First-principles data

Calculations on Zr(NMe2)4 adsorbed on hydroxylated wurtzite ZnO(10-10), with 3.0 terminal OH, 3.0 bridging OH and 3.0 H2O per nm² (coverage 0.75 per nm², reacted: ZrC8H25N4 (with H from the surface, on O), 1 C-H bond opened and 1 N-H bond formed) with r2SCAN+rVV10 (remark: not checked against measurements; other products may be lower) yield an energy of reactive adsorption from the gas phase, negative for exothermic adsorption of -2.33 eV.
With PBEsol on rescaled r2SCAN geometries (VASP), we obtain for S substituting for Ge at the (111) coherent twin boundary in Ge in Fd-3m, cubic (charge 0, relative to its site in the bulk) (remark: not checked against measurements; a lower structure may be missing) a segregation energy in a hexagonally stacked layer 1.2 Å from the fault centre of -0.178 eV and an E_site at d = 2.1 Å from the fault center (cubic layer) of -0.220 eV.
Calculations on Pd on Si's site in alpha-quartz SiO2 in P3221 (net spin 1 μB at charge +1 and 2 μB at charge 0) with HSE06 (remark: the spin is unsure; a lower state was found) yield a (0/+1) CTL above the VBM of 0.89 eV and a (0/+1) CTL below the CBM of 6.93 eV.
Calculations on the isolated neutral Zn–Se diatomic system (lowest electronic state found, relative to the separate atoms) with scalar-relativistic r2SCAN (remark: not checked against measurements) yield a two-body interaction energy at 2 Å separation of -1.132 eV and a two-body interaction energy at 2.2 Å separation of -1.290 eV.
Calculations on HCl adsorbed on bare zinc-blende ZnS(110) (coverage 0.82 per nm², intact) with r2SCAN+rVV10 (remark: this method missed its lab check) yield an E_ads (negative for stable adsorption) of -0.59 eV.
With PBEsol, we obtain for a single Ir adatom on Ir(111) with a quarter monolayer of N (remark: the same calculation in r2SCAN+rVV10 missed its lab check on metal adatoms; the added element's arrangement is assumed) an adatom binding energy relative to the free atom (negative = bound) of -6.749 eV.
Calculations on the reaction WOI4* → WOI3* + I* on Si-terminated tetragonal WSi2(112) with rev-vdW-DF2 (remark: the surface itself rearranges) yield a d(W–I) at the transition state for the bond being cleaved of 3.32 Å, an abs(ν_imag) at the TS, rigid slab of 56 cm^-1, a net Bader charge of the adsorbate at the transition state of -1.56 e and a ΔE_ZPE‡ for the forward reaction of -0.01 eV.
With HSE06, we obtain for a Ti atom occupying an Al lattice site in wurtzite AlN in P6_3mc, hexagonal (remark: this method missed its lab check on levels) an emission FWHM at 300 K for hole capture in charge state 0 of 0.65 eV.
Calculations on the Al adatom on Al/La-terminated C15 Al2La(111) (top atoms shifted to the lowest form found in the cut's own cell) with PBEsol (remark: the same calculation in r2SCAN missed its lab check on pure metals' adatoms) yield a migration energy of 1.31 eV and a ΔEf + ΔEm for diffusive transport, stoichiometric crystal at 300 °C of 1.53 eV.
With r2SCAN ΔSCF on r2SCAN+rVV10 geometries, we obtain for a Br atom (bonded to Ti; accepting an H bond from O; one of 4 alike) of intact adsorbed TiBr4 on hydroxylated α-Al2O3(0001), with 15.3 bridging OH per nm² (coverage 0.73 per nm²) (remark: its lab check passed, but had no case like this) an EB(Br 3d5/2) (adsorbate-free surface E_vac = 0, calibrated to one experimental line) of 72.34 eV.
With RPBE//rev-vdW-DF2, we obtain for PH2(ads) → PH(ads) + H(ads) on Si-terminated RhSi(011) (MnP type, axes b < a < c) a forward activation barrier from the adsorbed reactant of 0.45 eV.
Calculations on gaseous Ti(C11H23N2)2Cl2 (C11H23N2 has SMILES CCCCC(=NC(C)C)[N-]C(C)C) (from the crystal with space group Pccn, 4 formula units per primitive cell) with r2SCAN on an unrelaxed geometry taken from a crystal yield an energy of the S = 1 state relative to the S = 0 state of 211 kJ/mol.
With PBE0-D3(BJ)//ωB97X-D3(BJ), we obtain for gaseous N2O (name: nitrous oxide) (remark: not checked against measurements; the ion is at best metastable) a vertical detachment energy (VDE) of the anion of 1.75 eV.
Calculations on the reaction RuO4 → RuO3* + O* on clean Cu(111) (0.88 nm² cell) with optB88-vdW//r2SCAN+rVV10 (remark: r2SCAN+rVV10 missed its lab check on barriers; a higher saddle may lie on the way) yield an energy barrier with respect to the adsorbed state of 0.80 eV and a TS energy relative to separated reactants of -1.90 eV.
Calculations on F atom elimination from WF5(NCO) upon gas-phase electron capture to leave the WF4(NCO)⁻ anion with ωB97M-V//ωB97X-D3(BJ) (remark: not checked against measurements) yield a reaction threshold energy from thermochemistry at 0 K of 2.02 eV.
With harmonic transition-state theory on RPBE//rev-vdW-DF2, we obtain for cyclo[C(CH2CH2)CHCHCHCHCH]_ads → cyclo[C(CHCH2)CHCHCHCHCH]_ads + H_ads at the ruthenium (10-15) surface a log₁₀ of the forward rate constant kf (s⁻¹) at 200 °C of 8.3, a log₁₀ of the forward rate constant kf (s⁻¹) at 300 °C of 9.1, a log₁₀ of the forward rate constant kf (s⁻¹) at 400 °C of 9.7 and a log10 kb (s⁻¹ per site, unit coverages) at 300 °C of 3.2.
Calculations on MoOF4 adsorbed on a full inhibitor layer of butanethiol (bound by BuSH → C4H9S* + ½ H2; 5.6 per nm²) on pristine (100) surface of TiN (1.78 nm² cell, gas at 10 Pa) with transition-state theory on rev-vdW-DF2//r2SCAN+rVV10 (remark: not checked against measurements; its electronic state is in doubt; the adsorbed precursor is ionized, so this holds only at about one per cell; the reference layer relaxed to a lower form; with estimated vibrations) yield a log10(equilibrium coverage) of the molecularly adsorbed species at 400 °C, as a fraction of sites and with reactions neglected of -8.5.
With PBEsol, we obtain for Ca3Tl5 in Cmcm, orthorhombic (r2SCAN structure, axes b < a < c) a G/A (ballistic) across (111) of 0.296 ×10¹⁵ S/m².
Calculations on a Zn atom (bonded to 4 O; 3.71 Å from the defect) at an O vacancy (charge +2; the missing O was bonded to 1 Ga and 2 Zn; nearest metals Zn at 1.9 Å, Ga at 2.1 Å, Zn at 2.6 Å, Zn at 2.8 Å and Zn at 3.3 Å) in InGaZnO4 in the amorphous phase with r2SCAN (remark: not checked against measurements; a learned potential made the glass; without the cell's charged background, about 0.2 eV higher per unit of positive charge; with the core hole its sign may differ) yield an initial-state zinc 1s core-electron binding energy minus its mean value in the film without defects of 0.40 eV and an initial-state Zn 1s core-level binding energy shift relative to the same atom in the defect-free structure of 0.14 eV.
Calculations on In/Ta co-substituted anatase TiO2 with 1 In and 1 Ta on the Ti sublattice per 8 f.u. (lowest arrangement found, stress-free, space group P2, the ideal anatase cell's axes a ≤ b) with PBEsol (remark: not checked against measurements; its symmetry isn't settled) yield a lattice parameter along the a axis of 3.808 Å, a b lattice parameter of 3.808 Å, a length of lattice vector c of 9.876 Å and a Vf.u. of 35.81 Å3.
With harmonic transition-state theory on rev-vdW-DF2, we obtain for the reaction SiH* → H* + Si* on Co(0001) (remark: this method missed its lab check on barriers; the saddle is mainly another motion than the bond's breaking) a log₁₀ of the forward rate constant kf (s⁻¹) at 200 °C of 7.9, a log₁₀ of the forward rate constant kf (s⁻¹) at 300 °C of 8.8, a log₁₀ of the forward rate constant kf (s⁻¹) at 400 °C of 9.5 and a log10 kb (s⁻¹ per site, unit coverages) at 300 °C of 7.5.
With r2SCAN, we obtain for Zn dopant at the coincident-lattice interphase boundary between Cu(111) and body-centred cubic Ta(110) (one solute atom per 0.78 nm², matched at 14:10 surface cells, rotated by 10.2°, Ta strained by 3.1% and -2.7%) (remark: not checked against measurements; an idealized interface, with no sites tried inside the Ta; the conductor would break within itself first) a fracture-surface segregation energy of a solute in Cu, from a bulk substitutional site to the Cu fracture surface, negative if bound of -0.23 eV.
With PBEsol, we obtain for vacancy-compensated Gd-doped Pca2₁ Hf0.5Zr0.5O2, Gd on 6.25% of cation sites and vacancies on 1.56% of O sites ((001) film at +2% biaxial strain, one quasi-random Hf15Zr15Gd2O63 cell, single domain, axis 1 the long one and 3 along the polarization as counted from fluorite) (remark: not checked against measurements) a 33 component of the piezoelectric stress tensor e of -1.97 C/m2, a 31 component of the piezoelectric stress tensor e of -2.61 C/m2, a 32 component of the piezoelectric stress tensor e of -1.86 C/m2, a 15 component of the piezoelectric stress tensor e of -0.53 C/m2 and a 24 component of the piezoelectric stress tensor e of 0.50 C/m2.
With r2SCAN, we obtain for the 10 non-hydroxyl O atoms (those within 4 Å of the defect) at interstitial H (charge -1; as a hydroxyl; nearest metals Zn at 2.4 Å, Zn at 2.4 Å, Ga at 2.5 Å, Zn at 2.6 Å and Ga at 2.8 Å) in non-crystalline In–Ga–Zn oxide with [In]:[Ga]:[Zn] = 4:2:3 (remark: not checked against measurements; a learned potential made the glass; it may ionize in a larger cell; metals trap two of the electrons, and in HSE06 such forms are almost never as stable as charge +1; without the cell's charged background, about 0.2 eV higher per unit of positive charge) an average initial-state O 1s BE shift vs. the same atoms in the defect-free cell of -0.19 eV.
Calculations on an N atom (bonded to 2 C, and to Zr of the surface) of intact adsorbed pyridine on hydroxylated monoclinic ZrO2(-111) surface (4.5 bridging OH/nm²) (coverage 0.75 per nm²) with HSE06 ΔSCF on r2SCAN+rVV10 geometries (remark: not checked against measurements) yield a core-level N 1s binding-energy shift (relative to N bonded to 2 C in gaseous pyridine) of -0.04 eV.
Calculations on the Ru(N2)⁻ + CO channel of dissociative attachment to Ru(CO)(N2) in the gas phase with PBE0-D3(BJ)//ωB97X-D3(BJ) (remark: not checked against measurements) yield a reaction threshold energy from thermochemistry at 0 K of 1.47 eV.
Calculations on the isolated neutral Os–Bi diatomic system (lowest electronic state found, relative to the separate atoms) with scalar-relativistic r2SCAN (remark: not checked against measurements; lacks spin-orbit coupling, which matters here) yield a two-body interaction energy at 1.2 Å separation of 157.4 eV, a two-body interaction energy at 1.3 Å separation of 102.9 eV, a two-body interaction energy at 1.4 Å separation of 67.06 eV, a two-body interaction energy at 1.5 Å separation of 43.22 eV, a two-body interaction energy at 1.6 Å separation of 27.63 eV and a two-body interaction energy at 1.8 Å separation of 9.148 eV.
With scalar-relativistic MP2, we obtain for the isolated neutral Ne–W diatomic system (lowest electronic state found, relative to the separate atoms) (remark: not checked against measurements; lacks spin-orbit coupling, which matters here) a two-body interaction energy at 0.8 Å separation of 193.5 eV, a two-body interaction energy at 0.9 Å separation of 119.7 eV, a two-body interaction energy at 1 Å separation of 76.48 eV, a two-body interaction energy at 1.1 Å separation of 49.69 eV, a two-body interaction energy at 1.2 Å separation of 32.76 eV and a two-body interaction energy at 1.3 Å separation of 21.66 eV.
Calculations on a Ga atom (bonded to 4 O; 3.33 Å from the defect) at an O vacancy holding one H (charge -1; as H on metal; the missing O was bonded to 2 In and 2 Zn; nearest metals Zn at 2.0 Å, In at 2.3 Å, In at 2.4 Å, Ga at 2.5 Å and Zn at 2.6 Å) in non-crystalline In–Ga–Zn oxide with [In]:[Ga]:[Zn] = 3:1:1 with r2SCAN (remark: not checked against measurements; a learned potential made the glass; it may ionize in a larger cell; metals trap two of the electrons, and in HSE06 such forms are almost never as stable as charge +1; without the cell's charged background, about 0.2 eV higher per unit of positive charge; with the core hole its sign may differ) yield an initial-state gallium 1s core-electron binding energy minus its mean value in the film without defects of -0.14 eV and an initial-state Ga 1s core-level binding energy shift relative to the same atom in the defect-free structure of -0.14 eV.
Calculations on the aqueous-phase complex formation equilibrium [Ga(H2O)6]³⁺ + C3H3N2⁻ ⇄ [Ga(C3H4N2)(OH)(H2O)4]²⁺ + H2O (ligand, in any protonation state: pyrazole) with ωB97M-V/SMD//B3LYP-D4 with 12 explicit outer waters (remark: this method missed its lab check; the method's mean absolute error on like measurements is 1.8 log units) yield a log10 of the stability constant at 25 °C of 13.7 and a ΔrG° at 25 °C of -78.2 kJ mol⁻¹.
Calculations on the reaction Mo(CH2CHCH2)Cp(CO)2* + O* → Mo(CH2CHCH2)Cp(CO)* + CO2* on Mo(321) with RPBE//rev-vdW-DF2 (remark: this method puts whole depositions too far uphill) yield a ΔE of reaction with adsorbates at infinite separation of 0.21 eV.
Calculations on polar orthorhombic (Pca21) HfO2 with Ti on 6.25% of the cation sites ((001) film at -1% biaxial strain, one quasi-random Hf30Ti2O64 cell) with PBEsol (remark: not checked against measurements) yield a tr(ε^S)/3 (static, relative) of 23.2, a film k value (static, out-of-plane, fixed strain) of 23.3, a direction-averaged optical permittivity of 5.30, a static relative permittivity εr along the long axis a at constant strain of 20.8, a static dielectric tensor component ε22 at constant strain of 25.6 and a clamped static relative permittivity along the polar axis c of 23.3.